Calculated properties

HfSc3Rb3Se8 (space group R-3m, no. 166) (at 300 K) was studied in r2SCAN+rVV10, where its grain-interior phonon thermal conductivity parallel to a at 100 nm grain size equals 1.6 W m⁻¹ K⁻¹, its grain-interior phonon thermal conductivity parallel to b at 100 nm grain size equals 1.6 W m⁻¹ K⁻¹ and its κL along c in a single 100 nm grain equals 0.91 W m⁻¹ K⁻¹.
ZnCu2SiTe2Se2 (space group Fmm2, no. 42) was studied in HSE06 + SOC, where its intrinsic Seebeck coefficient at 600 K with DOS scattering equals -549 μV K⁻¹ and its intrinsic Seebeck coefficient at 900 K with DOS scattering equals -426 μV K⁻¹.